r2SCAN meta-GGA predicts that SrBrCl [F-43m] has an incompressibility of 34 GPa.
DFT (PBEsol) predicts that CsLiZnSe2 [I-4m2] has an incompressibility of 29 GPa.
PET-OMat-S (machine-learned potential) gives ZrNiCuAl [F-43m] an incompressibility of 138 GPa.
HSE06 hybrid DFT predicts that CuAuSn8 [C222] has an incompressibility of 58 GPa.
GFN1-xTB (tight binding) gives SnC7Si4 [P1] an incompressibility of 117 GPa.
PET-OMat-S (machine-learned potential) gives MgMoRh2 [P4/mmm] an incompressibility of 163 GPa.
PET-MAD-S 1.6 (machine-learned potential) gives MgTiAu2 [P6_3/mmc] an incompressibility of 111 GPa.
r2SCAN meta-GGA gives SrErIr4 [F-43m] an incompressibility of 188 GPa.
HSE06 hybrid DFT predicts that Ti2Cu2Si2AsP [P4mm] has an incompressibility of 141 GPa.
rev-vdW-DF2 predicts that Ba2SnPbO6 [Fm-3m] has an incompressibility of 124 GPa.
DFT (PBEsol) gives LiZrRuAs [F-43m] an incompressibility of 156 GPa.
DFT (PBEsol) gives TaNb5C3 [R3] an incompressibility of 241 GPa.
HSE06 hybrid DFT predicts that NbOsBi [F-43m] has an incompressibility of 189 GPa.
MACE-MPA-0 (machine-learned potential) predicts that CsRbThSrS4 [P2/m] has an incompressibility of 36 GPa.
DFT (PBEsol) gives CaMg2NSb [P4/mmm] an incompressibility of 73 GPa.
MACE-MPA-0 (machine-learned potential) predicts that ScZr3Sn2 [P-4m2] has an incompressibility of 84 GPa.